Calculated properties

Ti₁₀Ga₆C [P3̄1m], zinc replacing gallium, substitution level 1/18 | r2SCAN | substitution energy: 1.0 eV
BaMg2Ge2 [I4/mmm], Pb substituting for Mg, 1 in 10 | r2SCAN | substitution energy: 1.1 eV
trilithium niobate [I4̄3m], tin replacing niobium, substitution level 1/4 | LDA (remark: doubtful: it includes the strain energy of another functional's geometry) | substitution energy: 6.9 eV
YScCu₂O₂Se₂ [P4mm], calcium replacing yttrium, substitution level 1/4 | r2SCAN+SOC | substitution energy: 1.5 eV
Sr₂Ag₄BiSb₃ [C222], gallium replacing antimony (4-fold site), substitution level 1/9 | r2SCAN (remark: doubtful) | substitution energy: 0.3 eV
La₂PdSi₃ [P6/mmm], lead replacing silicon, substitution level 1/12 | HSE06 | substitution energy: 1.4 eV
Ti2W7 [P-3m1], V substituting for W (next to 4 Ti and 10 W), 1 in 28 | r2SCAN+SOC (remark: doubtful: it includes the strain energy of another functional's geometry) | substitution energy: 0.2 eV
Au₃Ag₂Zn₂ [C2/m], copper replacing zinc, substitution level 1/8 | MS-PBEl (remark: doubtful: it includes the strain energy of another functional's geometry) | substitution energy: 0.4 eV
Ca₂Mg₉La [C2/m], zinc replacing magnesium (site 3 of 3), substitution level 1/27 | PBEsol | substitution energy: -0.2 eV
infinite-layer CaCuO₂, potassium replacing calcium, substitution level 1/8 | PET-OMAD-S (machine-learned potential) | substitution energy: 3.9 eV
Co₃Si [P6₃/mmc], rhenium replacing silicon, substitution level 1/6 | HSE06 | substitution energy: 2.2 eV
L12 VCo₃, palladium replacing vanadium, substitution level 1/8 | MS-PBEl (remark: doubtful: it includes the strain energy of another functional's geometry) | substitution energy: 2.9 eV
paraelectric antimony sulphoiodide [Pnma], phosphorus replacing antimony, substitution level 1/8 | r2SCAN+D4 | substitution energy: 0.8 eV
chromium gallium carbide MAX phase, nickel replacing gallium, substitution level 1/8 | PBEsol | substitution energy: 0.6 eV
4Hb-tantalum disulphide, aluminum replacing tantalum (site 1 of 2), substitution level 1/12 | HSE06+D3(BJ) | substitution energy: 0.9 eV
ScTl₂SbTe₄ [P2/m], cadmium replacing thallium (site 1 of 2), substitution level 1/8 | PBEsol | substitution energy: 0.5 eV
BaCrO4 [I41/a], Mo substituting for Cr, 1 in 10 | HSE06 | substitution energy: -2.0 eV
GaAl₅PAs₅ [Pmm2], antimony replacing phosphorus, substitution level 1/4 | r2SCAN | substitution energy: 1.0 eV
fluorite-type CoSi2 [Fm-3m], Ga substituting for Co, 1 in 8 | OFR2 (remark: doubtful: it includes the strain energy of another functional's geometry) | substitution energy: 2.4 eV
Mn5Si3-type Y₅Si₃, rhenium replacing silicon, substitution level 1/12 | PBEsol | substitution energy: 2.9 eV
GaB₂P₃ [Cm], sulfur replacing phosphorus (site 2 of 6), substitution level 1/12 | r2SCAN+D3(BJ) | substitution energy: 1.2 eV
La2FeZnC [P4/mmm], Ni substituting for Zn, 1 in 6 | r2SCAN (remark: doubtful: the cells may be in different spin or electronic states, so their differences needn't come from the stated change) | substitution energy: -0.6 eV
Mg₃La₄Ge [P4/mmm], lead replacing magnesium (14-fold site), substitution level 1/12 | LDA (remark: doubtful: it includes the strain energy of another functional's geometry) | substitution energy: -1.2 eV
Pt₂Al₃ [P3̄m1], molybdenum replacing platinum, substitution level 1/18 | PBEsol (remark: doubtful) | substitution energy: 3.8 eV
barium digermanide [Pnma], thallium replacing germanium (site 1 of 3), substitution level 1/32 | r2SCAN | substitution energy: 1.1 eV
Sn₄SiGe₅ [Cm], bismuth replacing tin (site 2 of 4), substitution level 1/12 | HSE06 | substitution energy: 1.0 eV
LaAuSb [P63/mmc], Cd substituting for Sb, 1 in 12 | MACE-MPA-0+D3(BJ) (machine-learned potential) | substitution energy: 1.5 eV
Mg₂CdZn₃S₆ [Cm], chlorine replacing sulfur (next to 2 Cd and 2 Zn), substitution level 1/12 | r2SCAN+D3(BJ) | substitution energy: 1.6 eV
double perovskite Sr₂InNbO₆ [P2₁/c], germanium replacing niobium, substitution level 1/4 | MACE-MPA-0 (machine-learned potential) | substitution energy: 5.0 eV
D019 Ti₃In [P6₃/mmc], cadmium replacing titanium, substitution level 1/18 | N12 | substitution energy: 0.6 eV
Rh7Co [Fm-3m], Ni substituting for Co, 1 in 4 | HSE06 (remark: not the ground state; doubtful: the cell isn't fully relaxed) | substitution energy: 0.6 eV
Ni₂In₃ [P3̄m1], lutetium replacing indium (11-fold site), substitution level 1/18 | PBEsol | substitution energy: -0.4 eV